r²SCAN+rVV10 gives the short-circuited Mo(110)/Pca2_1-Hf0.5Zr0.5O2(001)/Mo(110) heterostructure (8 cation planes thick, ordered alloy, at +1% biaxial strain, bcc Mo strained to fit the film, abrupt single-domain model, polarization counted from cubic fluorite, at the interface that the polarization points toward) (remark: not checked against measurements; the film reconstructed here) an interfacial separation (outermost film cations to first electrode plane) of 2.55 Å, an electrode rumpling (first atomic layer) of 0.40 Å, a Bader charge summed over the near half of the electrode, per interface area of 0.64 e/nm², a mean Bader charge q_Bader of the film's outermost O of -1.29 e and a maximum O–cation rumpling at the film's termination (positive for O outward) of 0.94 Å. PBEsol on HSE06 geometries gives V_Al in θ-aluminum(III) oxide [C2/m, #12] (charge 0, spin 3/2, on the Al site with 4 O at a mean 1.77 Å, about C2 symmetry, nucleus: Al with 4 O at 1.75 to 1.79 Å, 3.4 Å from the atom with the most spin, mean of 2 alike) (remark: the ground state is unsure; the isotropic part lacks core polarization) a ²⁷Al Fermi contact coupling A_iso of -4.50 MHz and a ²⁷Al anisotropic hyperfine constant b (A∥ = a + 2b) of -0.24 MHz.